We ran GGA-PBEsol on Ti2Fe7 (Fmmm, no. 69) and found that its magnetic moment per atom is 1.2 μB/atom.